tetragonal Ag<sub>2</sub>CdSiSe<sub>4</sub> (space group I-42m) (+0.5% strain applied along the [001] axis) was studied in MS2, where its calculated electronic band gap equals 0.68 eV.